- AlH3F(a) + RuF4(a) → RuHF4(a) + AlH2F(a) on a Ru(0001) surface: harmonic transition-state theory on rev-vdW-DF2 (remark: this method missed its lab check on barriers; only an estimate, as no saddle converged) log10 of the forward rate coefficient in s⁻¹ per surface site at 200 °C, for unit coverages of the reactants -5.6, log10 of the forward rate coefficient in s⁻¹ per surface site at 300 °C, for unit coverages of the reactants -2.5, log10 of the forward rate coefficient in s⁻¹ per surface site at 400 °C, for unit coverages of the reactants -0.4, common logarithm of the rate constant of the back reaction in s⁻¹ per site, at 300 °C and unit coverages 0.9
- CHCCCH2CHC* + O* → CHCCCHCHC* + OH* on Rh(211): harmonic transition-state theory on optB88-vdW//rev-vdW-DF2 (remark: the same calculation in rev-vdW-DF2 missed its lab check on barriers) log10 of the forward rate coefficient in s⁻¹ per surface site at 200 °C, for unit coverages of the reactants 1.5, log10 of the forward rate coefficient in s⁻¹ per surface site at 300 °C, for unit coverages of the reactants 3.5, log10 of the forward rate coefficient in s⁻¹ per surface site at 400 °C, for unit coverages of the reactants 5.0, common logarithm of the rate constant of the back reaction in s⁻¹ per site, at 300 °C and unit coverages 1.3
- the reaction Si(CH3)2(N(CH3)2)* → N(CH3)2* + Si(CH3)2* on W(110): harmonic transition-state theory on optB88-vdW//rev-vdW-DF2 (remark: the same calculation in rev-vdW-DF2 missed its lab check on barriers) lg(k_fwd/s⁻¹) at 200 °C 6.7, lg(k_fwd/s⁻¹) at 300 °C 7.9, lg(k_fwd/s⁻¹) at 400 °C 8.8, common logarithm of the rate constant of the back reaction in s⁻¹ per site, at 300 °C and unit coverages 5.9
- *Al(C2H5)2Cl → *Al(C2H5)2 + *Cl on theta-CuAl2(001) (Al-terminated): harmonic transition-state theory on r²SCAN+rVV10//rev-vdW-DF2 (remark: the same calculation in rev-vdW-DF2 missed its lab check on barriers) lg(k_fwd/s⁻¹) at 200 °C 8.5, lg(k_fwd/s⁻¹) at 300 °C 9.1, lg(k_fwd/s⁻¹) at 400 °C 9.6, common logarithm of the rate constant of the back reaction in s⁻¹ per site, at 300 °C and unit coverages 11.8, reactive sticking coefficient at 300 °C (log10) 0.0
- reaction Sc(Me-amd)* + H* → Sc* + HMe-amd* on Sc/Si-terminated ScSi(010) (axes c < a < b), HMe-amd: N,N'-dimethylacetamidine, Me-amd: N,N'-dimethylacetamidinate: harmonic transition-state theory on optB88-vdW//rev-vdW-DF2 (remark: the same calculation in rev-vdW-DF2 missed its lab check on barriers; the program warned about an electronic state) log10 of the forward rate coefficient in s⁻¹ per surface site at 200 °C, for unit coverages of the reactants -15.9, log10 of the forward rate coefficient in s⁻¹ per surface site at 300 °C, for unit coverages of the reactants -10.6, log10 of the forward rate coefficient in s⁻¹ per surface site at 400 °C, for unit coverages of the reactants -7.0, common logarithm of the rate constant of the back reaction in s⁻¹ per site, at 300 °C and unit coverages 10.5
- decomposition of adsorbed Mo(CO)(NO) to adsorbed Mo(NO) and adsorbed CO on the Mo(110) surface: harmonic transition-state theory on optB88-vdW//rev-vdW-DF2 (remark: the same calculation in rev-vdW-DF2 missed its lab check on barriers) lg(k_fwd/s⁻¹) at 200 °C -0.4, lg(k_fwd/s⁻¹) at 300 °C 1.9, lg(k_fwd/s⁻¹) at 400 °C 3.5
- CHCHC(CHC)CHCH* + O* → CHCHC(CHC)CHC* + OH* on Ni(111): harmonic transition-state theory on rev-vdW-DF2 (remark: this method missed its lab check on barriers) log10 of the forward rate coefficient in s⁻¹ per surface site at 200 °C, for unit coverages of the reactants -0.2, log10 of the forward rate coefficient in s⁻¹ per surface site at 300 °C, for unit coverages of the reactants 2.1, log10 of the forward rate coefficient in s⁻¹ per surface site at 400 °C, for unit coverages of the reactants 3.8, common logarithm of the rate constant of the back reaction in s⁻¹ per site, at 300 °C and unit coverages 3.5
- HCO* → CH* + O* on Ni/Si-terminated NiSi(111): harmonic transition-state theory on RPBE//rev-vdW-DF2 lg(k_fwd/s⁻¹) at 200 °C 5.5, lg(k_fwd/s⁻¹) at 300 °C 6.8, lg(k_fwd/s⁻¹) at 400 °C 7.8, common logarithm of the rate constant of the back reaction in s⁻¹ per site, at 300 °C and unit coverages -1.3
- surface decomposition of TaF4* to TaF3* + F* on the Si termination of TaSi2(10-12): harmonic transition-state theory on RPBE//rev-vdW-DF2 (remark: the barrier may be far too high, as the path may not begin at the reactant's lowest pose) lg(k_fwd/s⁻¹) at 200 °C 2.5, lg(k_fwd/s⁻¹) at 300 °C 4.2, lg(k_fwd/s⁻¹) at 400 °C 5.5, common logarithm of the rate constant of the back reaction in s⁻¹ per site, at 300 °C and unit coverages 7.7
- bond scission of adsorbed SiICH3 that gives CH3* and SiI* on Si-terminated MoSi2(112) with the tetragonal crystal structure: harmonic transition-state theory on rev-vdW-DF2 (remark: this method missed its lab check on barriers; the surface itself rearranges) lg(k_fwd/s⁻¹) at 200 °C 0.4, lg(k_fwd/s⁻¹) at 300 °C 2.6, lg(k_fwd/s⁻¹) at 400 °C 4.1, common logarithm of the rate constant of the back reaction in s⁻¹ per site, at 300 °C and unit coverages 0.9
- the reaction ZnCl2* → ZnCl* + Cl* on Ir(111): harmonic transition-state theory on optB88-vdW//rev-vdW-DF2 (remark: the same calculation in rev-vdW-DF2 missed its lab check on barriers) lg(k_fwd/s⁻¹) at 200 °C 12.0, lg(k_fwd/s⁻¹) at 300 °C 12.2, lg(k_fwd/s⁻¹) at 400 °C 12.4, common logarithm of the rate constant of the back reaction in s⁻¹ per site, at 300 °C and unit coverages 10.9, reactive sticking coefficient at 300 °C (log10) 0.0
- breakdown of SiClCH3 already adsorbed on Co/Si-terminated CoSi(100) into CH3* and SiCl*: harmonic transition-state theory on optB88-vdW//rev-vdW-DF2 (remark: the same calculation in rev-vdW-DF2 missed its lab check on barriers) lg(k_fwd/s⁻¹) at 200 °C 1.8, lg(k_fwd/s⁻¹) at 300 °C 3.8, lg(k_fwd/s⁻¹) at 400 °C 5.2, common logarithm of the rate constant of the back reaction in s⁻¹ per site, at 300 °C and unit coverages 6.4